Relaxed structures from a DFT study of these cases:
- a 2-atom Mn cluster on bare β-Si3N4(0001)
- a single Mn adatom on bare β-Si3N4(0001)
- a 3-atom Mn cluster on bare β-Si3N4(0001)
- a 4-atom Mn cluster on bare β-Si3N4(0001)
- a 5-atom Mn cluster on bare β-Si3N4(0001)
- a 6-atom Mn cluster on bare β-Si3N4(0001)

They can include metastable forms and reference structures, such as a clean host or a free molecule. Learned potentials proposed many of the starting structures, and made any amorphous part.

A slab (H18Mn5N60Si45, net moment 13 μB), relaxed in rev-vdW-DF2 with the first 60 atoms held:
128
Lattice="13.1581 0 0 -6.5791 11.3953 0 0 0 25.8" pbc="T T F"
H 10.907 0.976 2
H 6.859 1.36 2
H 1.971 1.461 2
H 4.328 4.775 2
H 0.28 5.159 2
H 8.55 5.26 2
H -2.251 8.573 2
H 6.859 8.957 2
H 1.971 9.058 2
H 4.547 1.866 2.36
H -0.658 2.726 2.36
H 9.269 3.005 2.36
H -2.032 5.664 2.36
H 5.922 6.525 2.36
H 2.69 6.803 2.36
H 4.547 9.463 2.36
H -0.657 10.323 2.36
H -3.889 10.601 2.36
N 8.772 0 3.197
Si 10.487 0.212 3.197
Si 7.731 1.379 3.197
Si 1.52 2.207 3.197
N -0.204 2.392 3.197
N 4.609 2.426 3.197
N 8.752 2.779 3.197
N 2.193 3.798 3.197
Si 3.908 4.011 3.197
Si 1.152 5.177 3.197
Si 8.099 6.006 3.197
N -1.97 6.225 3.197
N 6.376 6.19 3.197
N 2.173 6.577 3.197
N -4.386 7.597 3.197
Si -2.672 7.809 3.197
Si 7.731 8.975 3.197
Si 1.52 9.804 3.197
N -0.204 9.989 3.197
N 4.609 10.023 3.197
N -4.406 10.375 3.197
N 4.386 0 4.649
N 10.985 1.02 4.649
N 1.97 1.372 4.649
N 6.782 1.406 4.649
Si 5.059 1.591 4.649
Si -1.152 2.42 4.649
Si 9.251 3.586 4.649
N -2.193 3.798 4.649
N 4.406 4.818 4.649
N 0.203 5.205 4.649
N 8.549 5.171 4.649
Si -1.52 5.39 4.649
Si 5.427 6.218 4.649
Si 2.672 7.384 4.649
N 4.386 7.597 4.649
N -2.173 8.617 4.649
N 1.97 8.969 4.649
N 6.782 9.003 4.649
Si 5.059 9.188 4.649
Si -1.152 10.017 4.649
Si -3.908 11.183 4.649
Si 10.491 0.2 6.088
Si 7.724 1.382 6.117
Si 1.511 2.216 6.087
N -0.224 2.37 6.125
N 4.619 2.412 6.111
N 8.775 2.771 6.097
Si 3.932 4.003 6.126
Si 1.169 5.217 6.088
Si 8.09 6.01 6.106
N -1.939 6.2 6.128
N 6.36 6.189 6.11
N 2.176 6.625 6.133
N -4.369 7.594 6.139
Si -2.642 7.796 6.13
Si 7.741 8.982 6.085
Si 1.485 9.795 6.091
N -0.232 9.974 6.119
N 4.659 10.031 6.121
N -4.44 10.412 6.114
N 2.199 3.821 6.157
N 2.183 11.385 6.152
N 8.504 5.124 7.541
N 10.884 1.066 7.563
N 2.039 1.442 7.558
Si 5.006 1.516 7.592
N 6.774 1.467 7.574
Si 9.302 3.561 7.562
N 4.485 4.785 7.603
N 0.245 5.167 7.576
Si -1.481 5.413 7.631
Si 5.424 6.297 7.604
N 4.378 7.641 7.621
N -2.165 8.56 7.603
N 6.808 8.885 7.559
N 1.999 9.032 7.579
Si -1.17 9.978 7.65
N -2.229 11.343 7.578
Si -1.127 2.383 7.662
N -2.155 3.803 7.692
Si 2.664 7.422 7.665
Si 5.096 9.225 7.657
Si -3.951 11.178 7.651
Mn 6.579 3.841 8.208
Si 10.416 0.004 8.823
Si 1.38 2.373 8.825
Si 1.395 5.246 8.845
Si -5.174 8.997 8.807
Si 1.357 9.988 8.844
N 4.601 2.393 8.992
N 8.687 2.808 8.977
N 6.432 6.128 8.99
N -0.22 2.383 9.086
N -1.992 6.158 9.082
N 2.24 6.602 9.081
Si -2.557 7.79 9.15
N 4.654 10.031 9.069
N -0.237 10.094 9.06
N -4.451 10.422 9.063
Si 7.62 1.434 9.2
Si 4.02 3.993 9.199
Si 8.176 5.933 9.155
N 8.772 0.026 9.321
N 2.211 3.802 9.315
N -4.353 7.586 9.272
Mn 10.357 4.735 10.189
Mn 5.865 2.515 10.538
Mn 7.957 3.843 10.462
Mn 5.726 5.173 10.52

A slab (H18Mn6N60Si45), relaxed in r2SCAN+rVV10 with the first 60 atoms held:
129
Lattice="13.1581 0 0 -6.5791 11.3953 0 0 0 25.8" pbc="T T F"
H 10.907 0.976 2
H 6.859 1.36 2
H 1.971 1.461 2
H 4.328 4.775 2
H 0.28 5.159 2
H 8.55 5.26 2
H -2.251 8.573 2
H 6.859 8.957 2
H 1.971 9.058 2
H 4.547 1.866 2.36
H -0.658 2.726 2.36
H 9.269 3.005 2.36
H -2.032 5.664 2.36
H 5.922 6.525 2.36
H 2.69 6.803 2.36
H 4.547 9.463 2.36
H -0.657 10.323 2.36
H -3.889 10.601 2.36
N 8.772 0 3.197
Si 10.487 0.212 3.197
Si 7.731 1.379 3.197
Si 1.52 2.207 3.197
N -0.204 2.392 3.197
N 4.609 2.426 3.197
N 8.752 2.779 3.197
N 2.193 3.798 3.197
Si 3.908 4.011 3.197
Si 1.152 5.177 3.197
Si 8.099 6.006 3.197
N -1.97 6.225 3.197
N 6.376 6.19 3.197
N 2.173 6.577 3.197
N -4.386 7.597 3.197
Si -2.672 7.809 3.197
Si 7.731 8.975 3.197
Si 1.52 9.804 3.197
N -0.204 9.989 3.197
N 4.609 10.023 3.197
N -4.406 10.375 3.197
N 4.386 0 4.649
N 10.985 1.02 4.649
N 1.97 1.372 4.649
N 6.782 1.406 4.649
Si 5.059 1.591 4.649
Si -1.152 2.42 4.649
Si 9.251 3.586 4.649
N -2.193 3.798 4.649
N 4.406 4.818 4.649
N 0.203 5.205 4.649
N 8.549 5.171 4.649
Si -1.52 5.39 4.649
Si 5.427 6.218 4.649
Si 2.672 7.384 4.649
N 4.386 7.597 4.649
N -2.173 8.617 4.649
N 1.97 8.969 4.649
N 6.782 9.003 4.649
Si 5.059 9.188 4.649
Si -1.152 10.017 4.649
Si -3.908 11.183 4.649
N 8.783 0.014 6.141
Si 10.525 0.193 6.12
Si 7.758 1.406 6.07
Si 1.486 2.193 6.118
N -0.233 2.38 6.117
N 4.641 2.41 6.117
N 8.755 2.815 6.117
N 2.195 3.779 6.128
Si 3.905 3.99 6.057
Si 1.17 5.198 6.088
Si 8.069 6.017 6.066
N -1.996 6.232 6.061
N 6.346 6.167 6.107
N 2.161 6.613 6.108
N 8.752 7.605 6.114
Si -2.692 7.814 6.105
Si 7.723 8.995 6.115
Si 1.525 9.812 6.076
N -0.204 9.995 6.089
N 4.626 10.002 6.112
N -4.39 10.391 6.111
N 4.343 4.822 7.509
N 0.187 5.167 7.487
N 8.59 5.226 7.521
Si -1.521 5.452 7.504
Si -1.156 9.947 7.54
N 10.974 1.006 7.583
N 1.899 1.37 7.593
N 6.824 1.375 7.56
Si 5.103 1.598 7.601
Si -1.181 2.411 7.585
Si 9.228 3.627 7.629
N -2.191 3.822 7.635
Si 5.408 6.209 7.626
N 4.36 7.577 7.592
N -2.158 8.548 7.566
N 1.962 9.025 7.566
N 6.813 8.999 7.578
Si 5.062 9.147 7.602
Si -3.923 11.195 7.585
N 4.399 0.001 7.65
Si 2.632 7.369 7.664
Si 3.745 3.865 8.738
Si 8.001 1.463 8.796
Si 7.92 6.174 8.766
Si 1.336 10.004 8.795
N 4.583 2.457 9.009
Si 1.126 5.275 8.987
N -1.909 6.102 9.045
N 6.33 6.136 9.022
N 2.115 6.582 9.03
N 4.553 9.964 9
N -0.287 10.05 9.039
N -4.238 10.289 9.024
Si 10.608 0.181 9.132
N -0.265 2.577 9.081
N 8.785 2.841 9.053
Si 7.74 8.97 9.108
Si 1.468 2.138 9.159
N 2.149 3.816 9.234
N 8.79 7.531 9.223
Si -2.557 7.705 9.18
N 8.762 0.012 9.28
Mn -1.117 4.383 9.717
Mn -2.234 10.029 9.973
Mn 3.693 1.3 10.387
Mn 5.868 9.91 10.449
Mn 12.371 1.254 10.523
Mn -5.039 11.277 10.571

A slab (H18Mn6N60Si45), relaxed in r2SCAN+rVV10 with the first 60 atoms held:
129
Lattice="13.1581 0 0 -6.5791 11.3953 0 0 0 25.8" pbc="T T F"
H 10.907 0.976 2
H 6.859 1.36 2
H 1.971 1.461 2
H 4.328 4.775 2
H 0.28 5.159 2
H 8.55 5.26 2
H -2.251 8.573 2
H 6.859 8.957 2
H 1.971 9.058 2
H 4.547 1.866 2.36
H -0.658 2.726 2.36
H 9.269 3.005 2.36
H -2.032 5.664 2.36
H 5.922 6.525 2.36
H 2.69 6.803 2.36
H 4.547 9.463 2.36
H -0.657 10.323 2.36
H -3.889 10.601 2.36
N 8.772 0 3.197
Si 10.487 0.212 3.197
Si 7.731 1.379 3.197
Si 1.52 2.207 3.197
N -0.204 2.392 3.197
N 4.609 2.426 3.197
N 8.752 2.779 3.197
N 2.193 3.798 3.197
Si 3.908 4.011 3.197
Si 1.152 5.177 3.197
Si 8.099 6.006 3.197
N -1.97 6.225 3.197
N 6.376 6.19 3.197
N 2.173 6.577 3.197
N -4.386 7.597 3.197
Si -2.672 7.809 3.197
Si 7.731 8.975 3.197
Si 1.52 9.804 3.197
N -0.204 9.989 3.197
N 4.609 10.023 3.197
N -4.406 10.375 3.197
N 4.386 0 4.649
N 10.985 1.02 4.649
N 1.97 1.372 4.649
N 6.782 1.406 4.649
Si 5.059 1.591 4.649
Si -1.152 2.42 4.649
Si 9.251 3.586 4.649
N -2.193 3.798 4.649
N 4.406 4.818 4.649
N 0.203 5.205 4.649
N 8.549 5.171 4.649
Si -1.52 5.39 4.649
Si 5.427 6.218 4.649
Si 2.672 7.384 4.649
N 4.386 7.597 4.649
N -2.173 8.617 4.649
N 1.97 8.969 4.649
N 6.782 9.003 4.649
Si 5.059 9.188 4.649
Si -1.152 10.017 4.649
Si -3.908 11.183 4.649
N 8.788 0.005 6.121
Si 10.51 0.208 6.115
Si 7.736 1.388 6.077
Si 1.488 2.205 6.074
N -0.231 2.385 6.104
N 4.65 2.424 6.108
N 8.72 2.819 6.107
N 2.182 3.79 6.124
Si 3.913 3.985 6.102
Si 1.154 5.17 6.098
Si 8.103 6.027 6.061
N -1.968 6.216 6.103
N 6.376 6.19 6.102
N 2.182 6.581 6.086
N -4.381 7.623 6.14
Si -2.652 7.808 6.108
Si 7.753 9.02 6.071
Si 1.518 9.82 6.094
N -0.213 9.971 6.105
N 4.641 10.008 6.113
N -4.397 10.417 6.121
N 6.798 1.286 7.536
N 2.018 1.426 7.534
N 4.328 4.865 7.522
N 8.607 5.247 7.538
N 0.183 5.262 7.531
Si 2.729 7.364 7.54
N 1.964 8.938 7.517
N 6.816 8.954 7.55
N 4.401 0.039 7.638
N 10.974 1.001 7.569
Si -1.158 2.398 7.633
Si 9.211 3.581 7.636
N 10.928 3.77 7.601
Si -1.568 5.33 7.582
Si 5.423 6.17 7.565
N -2.122 8.601 7.558
Si 5.095 9.225 7.605
Si -1.149 10.083 7.601
Si -3.893 11.229 7.642
Si 5.077 1.654 7.664
N 4.43 7.603 7.689
Mn 0.055 7.609 8.058
Si 7.964 1.415 8.768
Si 1.407 2.42 8.77
Si 7.965 6.2 8.76
Si -5.187 9.066 8.793
N 2.005 6.624 8.887
N -0.186 2.471 8.997
N 4.669 2.496 9.026
N 8.676 2.837 9.03
Si 3.978 3.988 9.041
N 6.353 6.148 9.034
N -1.897 6.282 8.967
N -0.123 9.781 8.956
N 4.599 10.011 9.022
N -4.354 10.409 9.04
Si 10.572 0.221 9.089
Si 1.067 5.164 9.14
Si 1.614 9.734 9.131
N 8.783 0.005 9.216
N 2.222 3.824 9.22
Si -2.58 7.852 9.163
N 8.758 7.61 9.263
Mn 3.888 8.629 10.224
Mn 4.863 6.018 10.445
Mn -0.713 6.157 10.604
Mn -0.869 8.906 10.603
Mn 1.619 7.442 10.654

A slab (H18Mn6N60Si45, net moment 2 μB), relaxed in r2SCAN+rVV10 with the first 60 atoms held:
129
Lattice="13.1581 0 0 -6.5791 11.3953 0 0 0 25.8" pbc="T T F"
H 10.907 0.976 2
H 6.859 1.36 2
H 1.971 1.461 2
H 4.328 4.775 2
H 0.28 5.159 2
H 8.55 5.26 2
H -2.251 8.573 2
H 6.859 8.957 2
H 1.971 9.058 2
H 4.547 1.866 2.36
H -0.658 2.726 2.36
H 9.269 3.005 2.36
H -2.032 5.664 2.36
H 5.922 6.525 2.36
H 2.69 6.803 2.36
H 4.547 9.463 2.36
H -0.657 10.323 2.36
H -3.889 10.601 2.36
N 8.772 0 3.197
Si 10.487 0.212 3.197
Si 7.731 1.379 3.197
Si 1.52 2.207 3.197
N -0.204 2.392 3.197
N 4.609 2.426 3.197
N 8.752 2.779 3.197
N 2.193 3.798 3.197
Si 3.908 4.011 3.197
Si 1.152 5.177 3.197
Si 8.099 6.006 3.197
N -1.97 6.225 3.197
N 6.376 6.19 3.197
N 2.173 6.577 3.197
N -4.386 7.597 3.197
Si -2.672 7.809 3.197
Si 7.731 8.975 3.197
Si 1.52 9.804 3.197
N -0.204 9.989 3.197
N 4.609 10.023 3.197
N -4.406 10.375 3.197
N 4.386 0 4.649
N 10.985 1.02 4.649
N 1.97 1.372 4.649
N 6.782 1.406 4.649
Si 5.059 1.591 4.649
Si -1.152 2.42 4.649
Si 9.251 3.586 4.649
N -2.193 3.798 4.649
N 4.406 4.818 4.649
N 0.203 5.205 4.649
N 8.549 5.171 4.649
Si -1.52 5.39 4.649
Si 5.427 6.218 4.649
Si 2.672 7.384 4.649
N 4.386 7.597 4.649
N -2.173 8.617 4.649
N 1.97 8.969 4.649
N 6.782 9.003 4.649
Si 5.059 9.188 4.649
Si -1.152 10.017 4.649
Si -3.908 11.183 4.649
Si 10.5 0.195 6.112
Si 7.737 1.366 6.097
Si 1.515 2.207 6.112
N -0.215 2.404 6.106
N 4.622 2.411 6.107
N 8.75 2.789 6.089
N 2.203 3.809 6.129
Si 3.919 4.001 6.108
Si 1.186 5.202 6.061
Si 8.083 6.011 6.097
N -1.941 6.213 6.108
N 6.361 6.175 6.107
N 2.178 6.612 6.112
N -4.372 7.594 6.134
Si -2.66 7.796 6.071
Si 7.734 8.988 6.076
Si 1.497 9.799 6.076
N -0.233 9.958 6.111
N 4.653 10.022 6.107
N -4.421 10.393 6.102
N 2.185 11.385 6.12
N 10.906 1.075 7.532
N 6.772 1.448 7.536
Si 9.277 3.568 7.547
N 0.242 5.146 7.529
N 8.532 5.151 7.528
N 6.791 8.868 7.535
N 2.018 9.023 7.534
N 1.999 1.402 7.559
Si 5.009 1.51 7.579
Si -1.135 2.378 7.593
N 4.472 4.787 7.554
Si -1.447 5.409 7.573
Si 5.404 6.28 7.596
Si 2.663 7.416 7.643
N 4.38 7.629 7.627
N -2.197 8.575 7.559
Si -1.141 9.985 7.645
Si -3.947 11.18 7.631
N -2.219 11.339 7.604
N -2.171 3.822 7.723
Si 5.055 9.239 7.66
Mn 6.502 3.752 8.001
Si 1.427 5.201 8.761
Si -2.757 7.593 8.803
Si 7.938 8.996 8.77
Si 1.406 10.008 8.777
N 4.727 2.492 8.947
N 8.585 2.85 8.921
N -0.207 2.383 9.024
N 6.412 6.017 8.969
N -1.965 6.172 9.031
N 2.182 6.594 9.021
N -0.193 9.996 9.021
N 4.672 10.079 9.023
N -4.389 10.341 9.018
Si 10.573 0.187 9.064
Si 7.677 1.383 9.143
Si 1.483 2.167 9.057
N 8.796 0.021 9.22
N 2.198 3.778 9.212
Si 3.971 4.045 9.191
Si 8.116 5.863 9.16
N 8.766 7.56 9.262
Mn -2.531 4.451 10.035
Mn 11.71 1.936 10.496
Mn 5.882 2.269 10.574
Mn 8.108 3.827 10.646
Mn 5.755 5.131 10.649

A slab (H18Mn6N60Si45), relaxed in PBEsol with the first 60 atoms held:
129
Lattice="13.1581 0 0 -6.5791 11.3953 0 0 0 25.8" pbc="T T F"
H 10.907 0.976 2
H 6.859 1.36 2
H 1.971 1.461 2
H 4.328 4.775 2
H 0.28 5.159 2
H 8.55 5.26 2
H -2.251 8.573 2
H 6.859 8.957 2
H 1.971 9.058 2
H 4.547 1.866 2.36
H -0.658 2.726 2.36
H 9.269 3.005 2.36
H -2.032 5.664 2.36
H 5.922 6.525 2.36
H 2.69 6.803 2.36
H 4.547 9.463 2.36
H -0.657 10.323 2.36
H -3.889 10.601 2.36
N 8.772 0 3.197
Si 10.487 0.212 3.197
Si 7.731 1.379 3.197
Si 1.52 2.207 3.197
N -0.204 2.392 3.197
N 4.609 2.426 3.197
N 8.752 2.779 3.197
N 2.193 3.798 3.197
Si 3.908 4.011 3.197
Si 1.152 5.177 3.197
Si 8.099 6.006 3.197
N -1.97 6.225 3.197
N 6.376 6.19 3.197
N 2.173 6.577 3.197
N -4.386 7.597 3.197
Si -2.672 7.809 3.197
Si 7.731 8.975 3.197
Si 1.52 9.804 3.197
N -0.204 9.989 3.197
N 4.609 10.023 3.197
N -4.406 10.375 3.197
N 4.386 0 4.649
N 10.985 1.02 4.649
N 1.97 1.372 4.649
N 6.782 1.406 4.649
Si 5.059 1.591 4.649
Si -1.152 2.42 4.649
Si 9.251 3.586 4.649
N -2.193 3.798 4.649
N 4.406 4.818 4.649
N 0.203 5.205 4.649
N 8.549 5.171 4.649
Si -1.52 5.39 4.649
Si 5.427 6.218 4.649
Si 2.672 7.384 4.649
N 4.386 7.597 4.649
N -2.173 8.617 4.649
N 1.97 8.969 4.649
N 6.782 9.003 4.649
Si 5.059 9.188 4.649
Si -1.152 10.017 4.649
Si -3.908 11.183 4.649
Si 10.529 0.2 6.131
Si 7.756 1.404 6.08
Si 1.487 2.193 6.126
N -0.235 2.386 6.121
N 4.643 2.409 6.124
N 8.752 2.82 6.127
N 2.198 3.78 6.142
Si 3.91 3.994 6.072
Si 1.167 5.196 6.095
Si 8.066 6.012 6.076
N -2.005 6.235 6.061
N 6.341 6.165 6.117
N 2.162 6.613 6.114
N 8.745 7.604 6.124
Si -2.701 7.815 6.099
Si 7.715 8.992 6.123
Si 1.539 9.807 6.09
N -0.192 9.993 6.088
N 4.625 10.001 6.122
N -4.392 10.385 6.111
N 8.789 0.014 6.157
N 4.355 4.812 7.537
N 0.176 5.166 7.488
N 8.597 5.236 7.541
Si -1.528 5.475 7.52
Si -1.144 9.938 7.533
N 10.975 1.018 7.596
N 1.893 1.365 7.602
N 6.823 1.361 7.574
Si 5.101 1.597 7.614
Si -1.179 2.434 7.597
Si 9.22 3.625 7.649
Si 5.413 6.212 7.648
N 4.351 7.575 7.608
N -2.155 8.545 7.557
N 1.952 9.016 7.593
N 6.815 9.007 7.595
Si 5.06 9.145 7.617
Si -3.919 11.201 7.574
N -2.173 11.383 7.628
N -2.2 3.841 7.656
Si 2.621 7.346 7.687
Si 8.005 1.455 8.814
Si 3.725 3.849 8.765
Si 7.933 6.207 8.782
Si 1.323 10.005 8.825
N 4.572 2.429 9.036
Si 1.089 5.245 9.021
N 4.574 9.969 9.031
N -4.189 10.273 9.031
N -0.273 2.622 9.096
N 8.79 2.839 9.082
N -1.89 6.132 9.081
N 6.337 6.179 9.053
N 2.113 6.544 9.053
Si 7.721 8.992 9.143
N -0.318 10.043 9.074
Si 10.627 0.204 9.158
Si 1.463 2.106 9.201
Si -2.543 7.767 9.183
N 8.773 0.005 9.322
N 2.13 3.789 9.278
N -4.358 7.564 9.277
Mn -1.105 4.405 9.682
Mn -2.279 10.196 9.822
Mn -0.654 1.186 10.419
Mn 3.716 1.226 10.355
Mn 5.928 10.107 10.373
Mn -4.995 11.347 10.437

A slab (H18Mn6N60Si45), relaxed in rev-vdW-DF2 with the first 60 atoms held:
129
Lattice="13.1581 0 0 -6.5791 11.3953 0 0 0 25.8" pbc="T T F"
H 10.907 0.976 2
H 6.859 1.36 2
H 1.971 1.461 2
H 4.328 4.775 2
H 0.28 5.159 2
H 8.55 5.26 2
H -2.251 8.573 2
H 6.859 8.957 2
H 1.971 9.058 2
H 4.547 1.866 2.36
H -0.658 2.726 2.36
H 9.269 3.005 2.36
H -2.032 5.664 2.36
H 5.922 6.525 2.36
H 2.69 6.803 2.36
H 4.547 9.463 2.36
H -0.657 10.323 2.36
H -3.889 10.601 2.36
N 8.772 0 3.197
Si 10.487 0.212 3.197
Si 7.731 1.379 3.197
Si 1.52 2.207 3.197
N -0.204 2.392 3.197
N 4.609 2.426 3.197
N 8.752 2.779 3.197
N 2.193 3.798 3.197
Si 3.908 4.011 3.197
Si 1.152 5.177 3.197
Si 8.099 6.006 3.197
N -1.97 6.225 3.197
N 6.376 6.19 3.197
N 2.173 6.577 3.197
N -4.386 7.597 3.197
Si -2.672 7.809 3.197
Si 7.731 8.975 3.197
Si 1.52 9.804 3.197
N -0.204 9.989 3.197
N 4.609 10.023 3.197
N -4.406 10.375 3.197
N 4.386 0 4.649
N 10.985 1.02 4.649
N 1.97 1.372 4.649
N 6.782 1.406 4.649
Si 5.059 1.591 4.649
Si -1.152 2.42 4.649
Si 9.251 3.586 4.649
N -2.193 3.798 4.649
N 4.406 4.818 4.649
N 0.203 5.205 4.649
N 8.549 5.171 4.649
Si -1.52 5.39 4.649
Si 5.427 6.218 4.649
Si 2.672 7.384 4.649
N 4.386 7.597 4.649
N -2.173 8.617 4.649
N 1.97 8.969 4.649
N 6.782 9.003 4.649
Si 5.059 9.188 4.649
Si -1.152 10.017 4.649
Si -3.908 11.183 4.649
Si 10.531 0.2 6.137
Si 7.755 1.405 6.087
Si 1.487 2.191 6.133
N -0.236 2.385 6.127
N 4.642 2.407 6.131
N 8.752 2.821 6.131
N 2.196 3.78 6.143
Si 3.909 3.994 6.077
Si 1.166 5.198 6.1
Si 8.067 6.011 6.082
N -2 6.23 6.07
N 6.341 6.165 6.122
N 2.163 6.615 6.121
N 8.747 7.604 6.128
Si -2.696 7.812 6.107
Si 7.715 8.993 6.129
Si 1.536 9.809 6.093
N -0.196 9.992 6.095
N 4.628 10.001 6.128
N -4.392 10.389 6.118
N 8.789 0.015 6.157
N 4.352 4.811 7.546
N 0.185 5.169 7.504
Si -1.522 5.467 7.533
Si -1.146 9.936 7.545
N 10.977 1.013 7.61
N 1.894 1.368 7.617
N 6.824 1.364 7.584
Si 5.102 1.597 7.625
Si -1.178 2.428 7.608
N 8.593 5.236 7.551
N 4.355 7.577 7.618
N -2.156 8.541 7.571
N 1.953 9.022 7.6
N 6.819 9.009 7.608
Si 5.062 9.15 7.631
Si -3.922 11.199 7.59
N -2.175 11.382 7.643
Si 9.219 3.626 7.657
N -2.199 3.836 7.661
Si 5.411 6.208 7.656
Si 2.622 7.356 7.696
Si 7.986 1.462 8.848
Si 3.746 3.86 8.798
Si 7.933 6.184 8.815
Si 1.332 9.987 8.859
Si 1.094 5.259 9.04
N 4.58 2.43 9.057
N -0.273 2.612 9.113
N 8.786 2.843 9.095
N -1.894 6.126 9.095
N 6.332 6.165 9.068
N 2.109 6.567 9.073
N -0.313 10.043 9.086
N 4.579 9.969 9.051
N -4.201 10.282 9.055
Si 10.627 0.202 9.18
Si 1.463 2.114 9.215
Si -2.541 7.761 9.206
Si 7.724 8.988 9.159
N 8.766 0.007 9.335
N 2.141 3.799 9.289
N -4.36 7.554 9.288
Mn -1.11 4.405 9.745
Mn -2.274 10.191 9.877
Mn 3.746 1.254 10.446
Mn 5.922 10.047 10.449
Mn -0.691 1.216 10.496
Mn -4.999 11.352 10.502

A slab (H18Mn6N60Si45), relaxed in PBEsol with the first 60 atoms held:
129
Lattice="13.1581 0 0 -6.5791 11.3953 0 0 0 25.8" pbc="T T F"
H 10.907 0.976 2
H 6.859 1.36 2
H 1.971 1.461 2
H 4.328 4.775 2
H 0.28 5.159 2
H 8.55 5.26 2
H -2.251 8.573 2
H 6.859 8.957 2
H 1.971 9.058 2
H 4.547 1.866 2.36
H -0.658 2.726 2.36
H 9.269 3.005 2.36
H -2.032 5.664 2.36
H 5.922 6.525 2.36
H 2.69 6.803 2.36
H 4.547 9.463 2.36
H -0.657 10.323 2.36
H -3.889 10.601 2.36
N 8.772 0 3.197
Si 10.487 0.212 3.197
Si 7.731 1.379 3.197
Si 1.52 2.207 3.197
N -0.204 2.392 3.197
N 4.609 2.426 3.197
N 8.752 2.779 3.197
N 2.193 3.798 3.197
Si 3.908 4.011 3.197
Si 1.152 5.177 3.197
Si 8.099 6.006 3.197
N -1.97 6.225 3.197
N 6.376 6.19 3.197
N 2.173 6.577 3.197
N -4.386 7.597 3.197
Si -2.672 7.809 3.197
Si 7.731 8.975 3.197
Si 1.52 9.804 3.197
N -0.204 9.989 3.197
N 4.609 10.023 3.197
N -4.406 10.375 3.197
N 4.386 0 4.649
N 10.985 1.02 4.649
N 1.97 1.372 4.649
N 6.782 1.406 4.649
Si 5.059 1.591 4.649
Si -1.152 2.42 4.649
Si 9.251 3.586 4.649
N -2.193 3.798 4.649
N 4.406 4.818 4.649
N 0.203 5.205 4.649
N 8.549 5.171 4.649
Si -1.52 5.39 4.649
Si 5.427 6.218 4.649
Si 2.672 7.384 4.649
N 4.386 7.597 4.649
N -2.173 8.617 4.649
N 1.97 8.969 4.649
N 6.782 9.003 4.649
Si 5.059 9.188 4.649
Si -1.152 10.017 4.649
Si -3.908 11.183 4.649
Si 10.503 0.206 6.122
Si 7.729 1.385 6.09
Si 1.484 2.2 6.085
N -0.236 2.391 6.113
N 4.636 2.419 6.108
N 8.721 2.818 6.116
N 2.168 3.792 6.146
Si 3.901 3.978 6.088
Si 1.153 5.188 6.111
Si 8.136 6.028 6.078
N -1.971 6.212 6.112
N 6.41 6.195 6.069
N 2.21 6.566 6.088
Si -2.638 7.814 6.126
Si 7.751 9.021 6.083
Si 1.501 9.799 6.112
N -0.224 9.988 6.109
N 4.637 10.005 6.126
N -4.402 10.423 6.13
N 2.2 11.387 6.148
N -4.369 7.631 6.162
N 6.779 1.296 7.549
N 4.364 4.852 7.49
Si 5.462 6.156 7.499
Si 2.738 7.359 7.535
N 4.382 0.052 7.642
N 10.971 0.999 7.582
N 1.997 1.43 7.56
Si -1.166 2.405 7.643
N 10.936 3.787 7.584
N 8.551 5.24 7.585
Si -1.549 5.353 7.602
N 0.231 5.379 7.589
N 4.454 7.59 7.636
N -2.114 8.59 7.598
N 1.922 8.892 7.551
N 6.814 8.956 7.568
Si 5.092 9.225 7.628
Si -1.161 10.098 7.604
Si 5.053 1.669 7.678
Si 9.213 3.584 7.652
Si -3.908 11.228 7.66
Mn -0.086 7.692 8.295
Si 7.958 1.405 8.778
Si 1.381 2.45 8.787
Si 7.898 6.197 8.828
Si -5.185 9.055 8.82
N -0.218 2.509 9.029
N 4.638 2.515 9.046
Si 3.954 4.014 9.024
N -1.972 6.226 9.014
N 2.44 6.47 9.003
N -0.149 9.825 8.964
Si 10.543 0.227 9.102
N 8.721 2.808 9.052
N 6.257 6.178 9.066
N 4.561 9.995 9.054
N -4.339 10.398 9.07
Si 1.119 5.267 9.193
Si -2.575 7.849 9.22
Si 1.576 9.707 9.17
N 2.183 11.38 9.247
N 2.199 3.846 9.279
N 8.741 7.599 9.331
Mn 4.332 6.42 9.728
Mn -0.631 6.328 10.385
Mn 1.651 7.568 10.408
Mn 3.746 8.862 10.393
Mn -0.609 8.678 10.5
